DFT results

* Mg6HfO8 (space group Fm-3m), on the lattice of Mg6GeO8: mBJ theoretical Eg^dir 7.136 eV